The neutral point defect Zr_Hf in ordered Hf0.5Zr0.5O2 [#31] (24-atom cell) was studied in DFT (LDA), where its calculated largest energy gap near the Fermi level equals 3.591 eV and its calculated highest occupied to lowest unoccupied eigenvalue gap equals 3.591 eV.

Within rVV10, Sn2Ge2Te3S3 [#4] is found to have an average volume per atom of 30 Å3/atom.